a (110)-oriented MnCoAlSi surface in No. 216 (7.9 Å thick film) was studied in DFT-PBEsol (remark: doubtful), where its computed E$_{gap}$ equals 0.0 eV.
Within DFT-PBEsol, As-site Ge (GeAs) in Sr$_{2}$AsH in No. 123 (biaxially strained by -1% in the ordered crystal's own (001) plane, 1 out of 8) is found to have a D(E) averaged from about 0.4 eV below to about 0.4 eV above E$_{F}$ of 0.106 states/eV per atom.
Within DFT-r2SCAN, a (001)-oriented AgCuSn surface in No. 139 (18.9 Å thick film) is found to have an average nearest-neighbour interatomic distance of 2.712 Å, a film thickness (nucleus to nucleus) of 16.36 Å and a minimum atomic pair distance r$_{min}$ of 2.674 Å.
Within DFT-HSE06, a sheet of Sb2Te3 in R-3m (1 layer) is found to have a valence band maximum below the vacuum level of 5.1 eV.
A nanosheet of GeSb$_{2}$Se$_{4}$ in No. 160 (1L) was studied in DFT (LDA) (remark: doubtful: the gap is so narrow that the bands may be crossed or inverted), where its computed E$_{gap}$ equals 0.0 eV.
Within DFT-PBEsol, a (001)-oriented Ta$_{2}$WSi$_{6}$ surface in No. 21 (6.5 Å thick film) is found to have a surface energy γ of 2.5 J m-2.
When LiCl (Fm-3m) is measured, the band gap is 9.4 eV (rock salt, mostly low-temperature values). Within DFT-HSE06, rock-salt LiCl in Fm-3m is found to have a computed E$_{gap}$ of 7.7 eV.
The (100) surface of Ag2CuSn in Pmn21 (6.9 Å film) was studied in DFT (LDA) (remark: doubtful: it includes the strain energy of another functional's geometry), where its surface energy γ equals 1.0 J m-2.
When SiC (P63mc) is measured, a = 3.08, c = 10.082 Å (4H, 298 K). Within DFT-PBE, 4H-SiC in P63mc is found to have a cell parameter a of 3.094 Å and a unit-cell parameter c of 10.13 Å.
The (001) surface of CuP2 in P21/c (7.0 Å film) was studied in DFT-PBE, where its surface energy γ equals 1.1 J m-2.
Within BLYP, a (11$\bar{2}$0)-oriented ZnSnAsSb surface in No. 160 (10.6 Å thick film) (remark: doubtful: it includes the strain energy of another functional's geometry) is found to have a surface energy γ of 0.3 J m-2.
a (11$\bar{2}$0)-oriented Al$_{5}$PAs$_{3}$Sb surface in No. 160 (6.1 Å thick film) was studied in DFT-HSE06, where its valence band maximum below the vacuum level equals 5.6 eV.
Al$_{4}$InP$_{3}$Sb$_{2}$ in No. 8 was studied in DFT-r2SCAN, where its average distance from In to its 4 nearest neighbors equals 2.575 Å and its average distance from Al to its 4 nearest neighbors equals 2.519 Å.
Within DFT-HSE06, a (010)-oriented Si$_{2}$GeN$_{4}$ surface in No. 11 (5.9 Å thick film) is found to have a computed E$_{gap}$ of 2.9 eV.
Li$_{4}$Zn$_{4}$AsP$_{3}$ in No. 215 was studied in PET-OMAD-S (machine-learned potential), where its formation energy per atom equals -0.5 eV/atom.
Within DFT-PBEsol, O substituting for N (site 2 of 4) in Hf5ZrN6 in P2/m (1 in 12) is found to have a ΔE$_{sub}$ of -1.0 eV.
a (111)-oriented L12 Ni$_{3}$Pt surface (4.2 Å thick film) was studied in DFT-PBE, where its average nearest-neighbour interatomic distance equals 2.515 Å, its film thickness (nucleus to nucleus) equals 2.124 Å and its minimum atomic pair distance r$_{min}$ equals 2.494 Å.
Within r2SCAN+rVV10, RuO$_{2}$ in No. 136 is found to have a D(E) averaged from about 0.4 eV below to about 0.4 eV above E$_{F}$ of 0.569 states/eV per atom.
Within PBE+D3, InGaSSe in No. 160 (remark: doubtful: it includes the strain energy of another functional's geometry) is found to have a formation energy per atom of -0.6 eV/atom.
TaN in P-62m was studied in DFT-PBEsol, where its D(E) averaged from about 0.4 eV below to about 0.4 eV above E$_{F}$ equals 0.117 states/eV per atom.
Within HSE06@PBE, a (11$\bar{2}$0)-oriented Mg$_{3}$HgSTe$_{3}$ surface in No. 156 (6.7 Å thick film) is found to have a computed minimum direct energy gap of 2.631 eV.
AuTlGa in No. 74 was studied in PBE+D3(BJ) (remark: doubtful: it includes the strain energy of another functional's geometry), where its alloy formation enthalpy from the I4/mcm parent compounds AuTl$_{2}$ and AuGa$_{2}$ equals 33.34 meV/atom.
Within DFT-PBEsol, Se-site I (ISe) (site 2 of 2) in PtPdSe$_{4}$ in No. 14 (1 of 16 replaced) (remark: doubtful) is found to have a cell spin magnetic moment of 0.000 Bohr magnetons and a maximum local spin moment of 0.000 Bohr magnetons.
As-site O (OAs) in a sheet of BAs (1 of 16 replaced) was studied in DFT-HSE06 (remark: doubtful: the run may have ended in a false, metastable or unconverged electronic or spin state), where its valence band maximum below the vacuum level equals 4.2 eV.